First-principles data

Formula	Space group	System	Method	Distance between As and its nearest neighbor Zn in the +1 charge state [Å]	Arsenic displacement from the lattice site in the +1 charge state [Å]	Distance between As and its nearest neighbor Zn in the 0 charge state [Å]	Arsenic displacement from the lattice site in the 0 charge state [Å]
MgZn7Se8	F-43m	As on Se's site, an ordered alloy, on the 16e site with 4 Zn neighbours at a mean 2.47 Å	HSE06	2.40	0.75	2.41	0.08